Calculations on beta-SO3 (P21/c) with r²SCAN0 yield a theoretical widest gap in the density of states around EF of 8.983 eV and a theoretical E_gap (HOMO-LUMO) of 8.983 eV.

Calculations on monoclinic Ca2GeS4 (#4) with evGW@r²SCAN yield a theoretical widest gap in the density of states around EF of 4.613 eV and a theoretical E_gap (HOMO-LUMO) of 4.613 eV.

Calculations on rhombohedral calcium hexafluorotitanate (#148) with DD-PBE0 yield a theoretical widest gap in the density of states around EF of 10.50 eV and a theoretical E_gap (HOMO-LUMO) of 10.50 eV.

With mBEEF, we obtain for Pb_Sn in rhombohedral K2SrSnBr6 (#146) (1 out of 4) a theoretical widest gap in the density of states around EF of 3.880 eV and a theoretical E_gap (HOMO-LUMO) of 3.880 eV.

With DFT-PBEsol, we obtain for V8O19Br (Cm) a theoretical widest gap in the density of states around EF of 1.829 eV and a theoretical E_gap (HOMO-LUMO) of 0.000 eV.

With r²SCAN+D3(BJ)-ATM, we obtain for Rh_Ir in rhombohedral Sr4IrO6 (#167) (1 out of 4) a theoretical widest gap in the density of states around EF of 2.185 eV and a theoretical E_gap (HOMO-LUMO) of 0.000 eV.

With DFT-HSE06, we obtain for In_Ga⁰ (site 6 of 6) in triclinic InGa6AlSb8 (#1) (32-atom host supercell) a theoretical widest gap in the density of states around EF of 0.772 eV and a theoretical E_gap (HOMO-LUMO) of 0.772 eV.

Calculations on BaGaSnH (P3m1) with r²SCAN+rVV10 yield a theoretical widest gap in the density of states around EF of 0.641 eV and a theoretical E_gap (HOMO-LUMO) of 0.641 eV.